Calculated properties

With HSE, we obtain for orthorhombic TiNbPd14 (space group Cmmm, #65) a ΔH_mix relative to TiPd7 (I4/mmm) and NbPd7 (I4/mmm) of -5.351 meV per atom.